* amorphous In-Ga-Zn-O (In:Ga:Zn = 4:2:3), interstitial H (charge 0; as H on metal; nearest metals In at 2.0 Å, In at 2.2 Å, Ga at 2.3 Å, In at 2.5 Å and In at 3.3 Å): HSE (remark: not checked against measurements; a learned potential made the glass) energy relative to the average of the two neighboring charge states, positive if this configuration is never stable, with only the hydride counted at -1 2.13 eV
* amorphous ternary oxide containing gallium and zinc in a mole ratio of 5 to 1, O vacancy holding one H (charge 0; as H on metal; the missing O was bonded to 3 Ga; nearest metals Ga at 1.6 Å, Ga at 1.7 Å, Ga at 2.3 Å, Ga at 3.3 Å and Ga at 3.4 Å): HSE (remark: not checked against measurements; a learned potential made the glass) energy relative to the average of the two neighboring charge states (positive if this form is never stable) 0.87 eV
* amorphous InGaZnO$_{4}$, O vacancy with one H 2.9 Å away (charge 0; as H on metal; the missing O was bonded to 3 In and 1 Ga; the metals nearest to the vacant site are In at 1.8 Å, In at 2.2 Å, Ga at 2.2 Å, In at 3.4 Å and In at 3.6 Å): HSE (remark: not checked against measurements; a learned potential made the glass; it may ionize in a larger cell) energy relative to the average of the two neighboring charge states (positive if this form is never stable) 1.75 eV
* amorphous ternary oxide containing indium and zinc in a mole ratio of 2 to 1, O vacancy (charge +1; the missing O was bonded to 4 In; nearest metals In at 2.0 Å, In at 2.3 Å, In at 2.4 Å, In at 2.8 Å and Zn at 3.7 Å): HSE (remark: not checked against measurements; a learned potential made the glass; the structure isn't a minimum in HSE06; it may ionize in a larger cell) energy relative to the average of the two neighboring charge states (positive if this form is never stable) 0.64 eV
* amorphous Ga$_{2}$O$_{3}$, O vacancy holding one H (charge 0; as H on metal; the missing O was bonded to 3 Ga; nearest metals Ga at 1.9 Å, Ga at 2.1 Å, Ga at 2.1 Å, Ga at 3.1 Å and Ga at 3.6 Å): HSE (remark: not checked against measurements; a learned potential made the glass) energy relative to the average of the two neighboring charge states (positive if this form is never stable) 1.09 eV
* amorphous In-Ga oxide (In:Ga = 1:5), O vacancy holding one H (charge 0; as H on metal; the missing O was bonded to 3 Ga; nearest metals Ga at 2.1 Å, Ga at 2.3 Å, Ga at 2.5 Å, Ga at 3.2 Å and In at 3.4 Å): HSE (remark: not checked against measurements; a learned potential made the glass) energy relative to the average of the two neighboring charge states (positive if this form is never stable) 1.41 eV
* amorphous ternary oxide containing gallium and zinc in a mole ratio of 1 to 2, O vacancy holding one H (charge 0; as H on metal; the missing O was bonded to 1 Ga and 3 Zn; nearest metals Ga at 2.0 Å, Zn at 2.0 Å, Zn at 2.3 Å, Zn at 2.4 Å and Ga at 3.6 Å): HSE (remark: not checked against measurements; a learned potential made the glass) energy relative to the average of the two neighboring charge states (positive if this form is never stable) 0.46 eV
* amorphous In-Ga-Zn-O (In:Ga:Zn = 1:3:6), O vacancy holding one H (charge 0; as H on metal; the missing O was bonded to 1 Ga and 3 Zn; nearest metals Ga at 1.8 Å, Zn at 2.0 Å, Zn at 2.0 Å, Zn at 2.6 Å and In at 3.3 Å): HSE (remark: not checked against measurements; a learned potential made the glass) energy relative to the average of the two neighboring charge states (positive if this form is never stable) 1.03 eV
* amorphous In-Ga-Zn-O (In:Ga:Zn = 2:3:1), O vacancy with one H 3.3 Å away (charge 0; as H on metal; the missing O was bonded to 2 In, 1 Ga and 1 Zn; the metals nearest to the vacant site are In at 1.9 Å, In at 2.0 Å, In at 2.6 Å, In at 2.8 Å and Ga at 3.4 Å): HSE (remark: not checked against measurements; a learned potential made the glass) energy relative to the average of the two neighboring charge states (positive if this form is never stable) 1.47 eV